HSE06 hybrid DFT predicts that ZnSbSe<sub>2</sub>I (C2/m) (on the lattice of CdSbSe2I) has a theoretical lowest direct bandgap of 1.929 eV.
GW (G0W0@r2SCAN) gives Ca<sub>2</sub>SnO<sub>4</sub> (dicalcium stannate) (I4/mmm) a theoretical lowest direct bandgap of 5.540 eV. Experimentally, Ca2SnO4 (Pbam) has a band gap of 5.05 eV.
BEEF-vdW gives Sc2H2IBr3 (P3m1) a theoretical lowest direct bandgap of 2.124 eV.
DFT (PBEsol) predicts that SrPbHf2O6 (Imm2) (+1.5% biaxial strain in the (100) plane, other dimensions held) has a theoretical lowest direct bandgap of 3.586 eV.
r2SCAN meta-GGA gives C<sub>2</sub>ZnN<sub>2</sub> (I-42d) a theoretical lowest direct bandgap of 5.963 eV.
GW (G0W0@r2SCAN) gives WCaSe<sub>4</sub> (I4<sub>1</sub>/a) a theoretical lowest direct bandgap of 1.468 eV and a median energy of optical transitions of 4.324 eV.
HSE06 hybrid DFT gives Mn<sub>6</sub>Te<sub>5</sub>S (R3) (-0.8% uniaxial strain along [11-20]) a theoretical lowest direct bandgap of 1.647 eV, a maximum local spin moment of 4.543 Bohr magnetons, a strain energy per atom of 0.319 meV/atom and a longitudinal stress in uniaxial tension (+) or compression (−) of -0.538 GPa.
Hartree-Fock gives RhC<sub>6</sub>N<sub>6</sub>H<sub>3</sub> (P-31m) (-2.4% biaxial strain in the (0001) plane) a theoretical lowest direct bandgap of 15.69 eV.
DD-r2SCANH predicts that C<sub>6</sub>H<sub>10</sub>O<sub>3</sub> (P3<sub>2</sub>) (at 2 GPa) has a theoretical lowest direct bandgap of 8.611 eV.
HSE06 hybrid DFT gives Pb<sub>2</sub>SnSTe<sub>2</sub> (P-3m1) a theoretical lowest direct bandgap of 0.704 eV.
HSE06 hybrid DFT predicts that PbZrN2 (R-3m) (on the lattice of CaZrN2) has a theoretical lowest direct bandgap of 1.776 eV, a polycrystalline shear modulus in the Voigt-Reuss-Hill approximation of 128.5 GPa, a Hill Young's modulus E<sub>H</sub> of 330.2 GPa, a stiffness matrix element C11 of 414.5 GPa, a stiffness matrix element C12 of 139.1 GPa and a stiffness matrix element C13 of 190.3 GPa.
WC predicts that Zn<sub>5</sub>MgSiO<sub>8</sub> (Immm) (on the lattice of Zn5CdSiO8) has a theoretical lowest direct bandgap of 1.280 eV.